Calculated properties

## monoclinic zirconia in P2₁/c, monoclinic, Nb_Zr-Hᵢ, charge -1, spin 1/2, about C1 symmetry, nucleus: Zr with 7 O at 2.07 to 2.27 Å, 3.53 Å from the atom with the most spin
PBEsol on HSE06 geometries results
remark: hardly checked against measurements for such a metal; the isotropic part lacks core polarization
⁹¹Zr anisotropic hyperfine coupling constant b (A∥ = a + 2b): 0.12 MHz